Calculated properties

formula  symmetry  system  functional  result
orthorhombic DyV2Fe10  Immm  -  r²SCAN+DMFT at 600 K with a fixed double counting  relative change in resistivity for a tenfold reduction in the assumed scattering rate 7 %; electronic contribution to the thermal conductivity of the paramagnetic phase at 600 K (DMFT) 15.1 W/m-K
tetragonal RbLa2Mn2O7  I4/mmm  double counting: following, bands: pbesol, kelvin: 600  PBEsol+DMFT at 600 K  relative change in resistivity for a tenfold reduction in the assumed scattering rate 6 %; paramagnetic-state power factor at 600 K from dynamical mean-field theory 0.0 μW/(cm K²); electronic contribution to the thermal conductivity of the paramagnetic phase at 600 K (DMFT) 0.5 W/m-K
cubic Mn6Ni16As7  Fm-3m  -  r²SCAN+DMFT at 600 K with a fixed double counting  relative change in resistivity for a tenfold reduction in the assumed scattering rate 15 %; paramagnetic-state power factor at 600 K from dynamical mean-field theory 2.8 μW/(cm K²); electronic contribution to the thermal conductivity of the paramagnetic phase at 600 K (DMFT) 9.4 W/m-K
orthorhombic MnCo3Ge2  Pmma  double counting: fixed, bands: r2scan, kelvin: 600  r²SCAN+DMFT at 600 K with a fixed double counting  relative change in resistivity for a tenfold reduction in the assumed scattering rate 20 %; paramagnetic-state power factor at 600 K from dynamical mean-field theory 0.1 μW/(cm K²); electronic contribution to the thermal conductivity of the paramagnetic phase at 600 K (DMFT) 12.1 W/m-K
rhombohedral Fe6Co  R-3m  -  r²SCAN+DMFT at 600 K with a fixed double counting  relative change in resistivity for a tenfold reduction in the assumed scattering rate 12 %; paramagnetic-state power factor at 600 K from dynamical mean-field theory 0.0 μW/(cm K²); electronic contribution to the thermal conductivity of the paramagnetic phase at 600 K (DMFT) 21.3 W/m-K
orthorhombic Fe2Ni5Ga  Fmmm  -  r²SCAN+DMFT at 600 K with a fixed double counting  relative change in resistivity for a tenfold reduction in the assumed scattering rate 7 %; paramagnetic-state power factor at 600 K from dynamical mean-field theory 0.2 μW/(cm K²); electronic contribution to the thermal conductivity of the paramagnetic phase at 600 K (DMFT) 15.2 W/m-K
G-phase Zr6Co16Ge7  -  -  r²SCAN+DMFT at 600 K with a fixed double counting  relative change in resistivity for a tenfold reduction in the assumed scattering rate 68 %
rhombohedral Ni6O7  R-3  double counting: following, bands: r2scan, kelvin: 600  r²SCAN+DMFT at 600 K  relative change in resistivity for a tenfold reduction in the assumed scattering rate 6 %; paramagnetic-state power factor at 600 K from dynamical mean-field theory 0.1 μW/(cm K²); electronic contribution to the thermal conductivity of the paramagnetic phase at 600 K (DMFT) 4.2 W/m-K
Fe3GaN  R-3m  -  r²SCAN+DMFT at 600 K with a fixed double counting  relative change in resistivity for a tenfold reduction in the assumed scattering rate 13 %; paramagnetic-state power factor at 600 K from dynamical mean-field theory 0.0 μW/(cm K²); electronic contribution to the thermal conductivity of the paramagnetic phase at 600 K (DMFT) 9.5 W/m-K
Fe5Ga2Si  C2/m  double counting: fixed, bands: r2scan, kelvin: 600  r²SCAN+DMFT at 600 K with a fixed double counting  relative change in resistivity for a tenfold reduction in the assumed scattering rate 7 %; electronic contribution to the thermal conductivity of the paramagnetic phase at 600 K (DMFT) 11.6 W/m-K
Fe5Al6  Immm  -  r²SCAN+DMFT at 600 K with a fixed double counting  relative change in resistivity for a tenfold reduction in the assumed scattering rate 13 %; paramagnetic-state power factor at 600 K from dynamical mean-field theory 1.0 μW/(cm K²); electronic thermal conductivity at 600 K from DMFT 10.5 W/m-K
monoclinic BiIrO4  C2/c  double counting: following, bands: r2scan, kelvin: 600  r²SCAN+DMFT at 600 K  relative change in resistivity for a tenfold reduction in the assumed scattering rate 51 %
hexagonal Na2Co12Si7  P-6  -  r²SCAN+DMFT at 600 K with a fixed double counting  relative change in resistivity for a tenfold reduction in the assumed scattering rate 57 %
pyrochlore Bi2Ru2O7  -  double counting: fixed, bands: r2scan, kelvin: 600  r²SCAN+DMFT at 600 K with a fixed double counting  relative change in resistivity for a tenfold reduction in the assumed scattering rate 40 %; electronic contribution to the thermal conductivity of the paramagnetic phase at 600 K (DMFT) 8.7 W/m-K
hexagonal Mn3Sn  P63/mmc  -  r²SCAN+DMFT at 600 K with a fixed double counting  relative change in resistivity for a tenfold reduction in the assumed scattering rate 0.00 %; paramagnetic-state power factor at 600 K from dynamical mean-field theory 0.1 μW/(cm K²); electronic contribution to the thermal conductivity of the paramagnetic phase at 600 K (DMFT) 7.0 W/m-K
hexagonal MnNiGe  P63/mmc  -  r²SCAN+DMFT at 600 K with a fixed double counting  relative change in resistivity for a tenfold reduction in the assumed scattering rate 0.00 %; paramagnetic-state power factor at 600 K from dynamical mean-field theory 0.1 μW/(cm K²); electronic contribution to the thermal conductivity of the paramagnetic phase at 600 K (DMFT) 7.6 W/m-K
TiFeNi6  P4/mmm  -  r²SCAN+DMFT at 600 K with a fixed double counting  relative change in resistivity for a tenfold reduction in the assumed scattering rate 32 %; electronic contribution to the thermal conductivity of the paramagnetic phase at 600 K (DMFT) 11.3 W/m-K
rhombohedral Ho2Fe3Al  R-3m  -  r²SCAN+DMFT at 600 K with a fixed double counting  relative change in resistivity for a tenfold reduction in the assumed scattering rate 15 %; electronic contribution to the thermal conductivity of the paramagnetic phase at 600 K (DMFT) 13.7 W/m-K
tetragonal FeCo5Ga4  P4/mmm  u: 6.9, double counting: fixed, bands: r2scan, kelvin: 600  r²SCAN+DMFT at 600 K with U = 6.9 eV and a fixed double counting  relative change in resistivity for a tenfold reduction in the assumed scattering rate 43 %; paramagnetic-state power factor at 600 K from dynamical mean-field theory 3.4 μW/(cm K²); electronic contribution to the thermal conductivity of the paramagnetic phase at 600 K (DMFT) 15.2 W/m-K
monoclinic Cr3Se4  -  -  r²SCAN+DMFT at 600 K with a fixed double counting  relative change in resistivity for a tenfold reduction in the assumed scattering rate 6 %; paramagnetic-state power factor at 600 K from dynamical mean-field theory 0.1 μW/(cm K²); electronic contribution to the thermal conductivity of the paramagnetic phase at 600 K (DMFT) 2.5 W/m-K
trigonal Hf2TaMn3  P-3m1  double counting: fixed, bands: r2scan, kelvin: 600  r²SCAN+DMFT at 600 K with a fixed double counting  relative change in resistivity for a tenfold reduction in the assumed scattering rate 84 %
α-Sr2VO4  I4/mmm  u: 8.0, double counting: following, bands: r2scan, kelvin: 600  r²SCAN+DMFT at 600 K with U = 8 eV  relative change in resistivity for a tenfold reduction in the assumed scattering rate 45 %; electronic contribution to the thermal conductivity of the paramagnetic phase at 600 K (DMFT) 3.5 W/m-K
hexagonal Fe3GaSi2  P6/mmm  j: 1.15, double counting: fixed, bands: r2scan, kelvin: 600  r²SCAN+DMFT at 600 K with J = 1.15 eV and a fixed double counting  relative change in resistivity for a tenfold reduction in the assumed scattering rate 9 %; electronic contribution to the thermal conductivity of the paramagnetic phase at 600 K (DMFT) 11.3 W/m-K
Heusler Co2FeSn  Fm-3m  -  r²SCAN+DMFT at 600 K with a fixed double counting  relative change in resistivity for a tenfold reduction in the assumed scattering rate 9 %; paramagnetic-state power factor at 600 K from dynamical mean-field theory 11.5 μW/(cm K²); electronic contribution to the thermal conductivity of the paramagnetic phase at 600 K (DMFT) 9.2 W/m-K
tetragonal MnCo2Al4  P4/mmm  -  r²SCAN+DMFT at 600 K with a fixed double counting  relative change in resistivity for a tenfold reduction in the assumed scattering rate 32 %; electronic contribution to the thermal conductivity of the paramagnetic phase at 600 K (DMFT) 13.3 W/m-K
cubic Fe6Ga2B  Fm-3m  double counting: fixed, bands: r2scan, kelvin: 600  r²SCAN+DMFT at 600 K with a fixed double counting  relative change in resistivity for a tenfold reduction in the assumed scattering rate 9 %; paramagnetic-state power factor at 600 K from dynamical mean-field theory 0.0 μW/(cm K²); electronic contribution to the thermal conductivity of the paramagnetic phase at 600 K (DMFT) 11.8 W/m-K
Fe6CoGe  R-3m  j: 1.1, double counting: fixed, bands: r2scan, kelvin: 600  r²SCAN+DMFT at 600 K with J = 1.1 eV and a fixed double counting  relative change in resistivity for a tenfold reduction in the assumed scattering rate 5 %; paramagnetic-state power factor at 600 K from dynamical mean-field theory 0.2 μW/(cm K²); electronic contribution to the thermal conductivity of the paramagnetic phase at 600 K (DMFT) 11.2 W/m-K
trigonal FeCoAl  P3m1  -  r²SCAN+DMFT at 600 K with a fixed double counting  relative change in resistivity for a tenfold reduction in the assumed scattering rate 4 %; paramagnetic-state power factor at 600 K from dynamical mean-field theory 1.0 μW/(cm K²); electronic thermal conductivity at 600 K from DMFT 5.74 W/m-K
K2NiF4-type Ba2RuO4  I4/mmm  -  r²SCAN+DMFT at 600 K  relative change in resistivity for a tenfold reduction in the assumed scattering rate 31 %; electronic contribution to the thermal conductivity of the paramagnetic phase at 600 K (DMFT) 3.7 W/m-K
orthorhombic ZrFeAl  Amm2  -  r²SCAN+DMFT at 600 K with a fixed double counting  relative change in resistivity for a tenfold reduction in the assumed scattering rate 17 %; electronic thermal conductivity at 600 K from DMFT 11.2 W/m-K
monoclinic Cr5Se8  C2/m  -  r²SCAN+DMFT at 600 K with a fixed double counting  relative change in resistivity for a tenfold reduction in the assumed scattering rate 27 %; paramagnetic-state power factor at 600 K from dynamical mean-field theory 4.7 μW/(cm K²); electronic contribution to the thermal conductivity of the paramagnetic phase at 600 K (DMFT) 2.0 W/m-K
cubic LiPd7  Fm-3m  -  r²SCAN+DMFT at 600 K with a fixed double counting  relative change in resistivity for a tenfold reduction in the assumed scattering rate 83 %